Computed values

Task: estimate the r2SCAN result for Au4 Ca1 Mg1 Zn2 (space group R-3m).
Answer: reflectance at 450 nm 61 %, reflectance at 550 nm 76 %, reflectance at 633 nm 83 % and reflectance at 650 nm 83 %

Q: What does r2SCAN give for NiCuZnGa (space group P4mm)?
A: The reflectance at 450 nm is 44 %, the reflectance at 550 nm is 43 %, the reflectance at 633 nm is 56 % and the reflectance at 650 nm is 60 %.

Task: estimate the r2SCAN result for TiFeZn4 (space group F-43m).
Answer: reflectance at 450 nm 45 %, reflectance at 550 nm 59 %, reflectance at 633 nm 66 % and reflectance at 650 nm 67 %

Task: estimate the r2SCAN result for Ga1 In2 Mg4 (space group Immm).
Answer: reflectance at 450 nm 83 %, reflectance at 550 nm 80 %, reflectance at 633 nm 79 % and reflectance at 650 nm 79 %

Task: estimate the r2SCAN result for Ge1 Mn2 (space group P-62m).
Answer: reflectance at 450 nm 49 %, reflectance at 550 nm 54 %, reflectance at 633 nm 59 % and reflectance at 650 nm 58 %

Q: What does r2SCAN give for Al3 Ir1 Ni1 Rh1 Zr3 (space group P-6)?
A: The reflectance at 450 nm is 53 %, the reflectance at 550 nm is 60 %, the reflectance at 633 nm is 54 % and the reflectance at 650 nm is 55 %.

Task: estimate the r2SCAN result for In4 La3 Ni4 (space group Immm).
Answer: reflectance at 450 nm 56 %, reflectance at 550 nm 59 %, reflectance at 633 nm 54 % and reflectance at 650 nm 54 %

Task: estimate the r2SCAN result for Mg2 Pd2 Sn1 (space group Immm).
Answer: reflectance at 450 nm 52 %, reflectance at 550 nm 51 %, reflectance at 633 nm 55 % and reflectance at 650 nm 56 %

Q: What does r2SCAN give for Sc6 Te2 W1 (space group P-62m)?
A: The reflectance at 450 nm is 46 %, the reflectance at 550 nm is 49 %, the reflectance at 633 nm is 56 % and the reflectance at 650 nm is 56 %.

Q: What does r2SCAN give for Ca1 La2 N1 Si1 (space group P4/mmm)?
A: The reflectance at 450 nm is 44 %, the reflectance at 550 nm is 38 %, the reflectance at 633 nm is 38 % and the reflectance at 650 nm is 37 %.

Task: estimate the r2SCAN result for B1 Ni4 Si1 (space group Pnma).
Answer: reflectance at 450 nm 46 %, reflectance at 550 nm 50 %, reflectance at 633 nm 51 % and reflectance at 650 nm 51 %

Q: What does r2SCAN give for Sc1 Sn6 Ta6 (space group P6/mmm)?
A: The reflectance at 450 nm is 47 %, the reflectance at 550 nm is 48 %, the reflectance at 633 nm is 53 % and the reflectance at 650 nm is 53 %.

Q: What does r2SCAN give for Ca2Fe2C3 (space group C2/m)?
A: The reflectance at 450 nm is 43 %, the reflectance at 550 nm is 41 %, the reflectance at 633 nm is 44 % and the reflectance at 650 nm is 43 %.

Task: estimate the r2SCAN result for Al1 Ge1 Ta1 (space group Fdd2).
Answer: reflectance at 450 nm 45 %, reflectance at 550 nm 47 %, reflectance at 633 nm 51 % and reflectance at 650 nm 51 %

Q: What does r2SCAN give for Sc2RuAg2 (space group I4/mmm)?
A: The reflectance at 450 nm is 47 %, the reflectance at 550 nm is 46 %, the reflectance at 633 nm is 51 % and the reflectance at 650 nm is 53 %.

Q: What does r2SCAN give for SrMg2IrGa (space group P4/mmm)?
A: The reflectance at 450 nm is 45 %, the reflectance at 550 nm is 39 %, the reflectance at 633 nm is 36 % and the reflectance at 650 nm is 36 %.